DFT results

At the HSE06+D3 level, PtSeS (P2/m) (P2/m order with 67% unlike pairs) shows a lattice constant a of 6.239 Å, a lattice constant b of 3.602 Å, a lattice constant c of 11.14 Å, a density of 8.251 g/cm³, a mean distance to the nearest neighbour of 2.408 Å and a β of the conventional cell of 100.2 °.

According to DFT (r2SCAN), Sr2LuInTe4 (P2/m) has a lattice constant a of 7.820 Å, a lattice constant b of 4.598 Å, a lattice constant c of 8.204 Å, a density of 5.794 g/cm³, a mean distance to the nearest neighbour of 3.173 Å and a β of the conventional cell of 108.6 °.

According to DFT (PBEsol), Cu2C3S3 (P-1) has a lattice constant a of 3.807 Å, a lattice constant b of 8.243 Å, a lattice constant c of 8.284 Å, a density of 3.750 g/cm³ and a mean distance to the nearest neighbour of 1.738 Å.

According to DFT (r2SCAN), CdHg3S4 (R3m) (+1.6% uniaxial strain along [1-100]) has a lattice constant a of 4.233 Å, a lattice constant c of 40.84 Å, a density of 6.704 g/cm³, a mean distance to the nearest neighbour of 2.564 Å, a shortest distance from Hg to its first shell of neighbours of 2.569 Å and a longest distance from Hg to its first shell of neighbours of 2.578 Å.

According to DFT (r2SCAN), Ti3Co7 (C2/m) (pressure: 2.5 GPa) has a lattice constant a of 13.01 Å, a lattice constant b of 3.589 Å, a lattice constant c of 4.997 Å, a density of 8.151 g/cm³, a mean distance to the nearest neighbour of 2.436 Å and a shortest distance from Ti to its first shell of neighbours of 2.380 Å.

According to DFT (r2SCAN), ordered Hf0.25Zr0.75P (P3m1) has a lattice constant a of 3.697 Å, a lattice constant c of 12.50 Å, a density of 6.465 g/cm³ and a mean distance to the nearest neighbour of 2.609 Å.

At the DFT (r2SCAN) level, AgScInAl (Pmmm) (uniaxial strain ε = +1.5% along [010]) shows a lattice constant a of 4.314 Å, a lattice constant b of 4.231 Å, a lattice constant c of 4.269 Å, a density of 6.279 g/cm³, a mean distance to the nearest neighbour of 3.005 Å and a shortest distance from Ag to its first shell of neighbours of 3.005 Å.

At the DFT (r2SCAN) level, La3BiSe2 (P-3m1) shows a lattice constant a of 4.457 Å, a lattice constant c of 10.84 Å, a density of 6.978 g/cm³, a mean distance to the nearest neighbour of 3.118 Å, a shortest distance from Bi to its first shell of neighbours of 3.255 Å and a longest distance from Bi to its first shell of neighbours of 3.255 Å.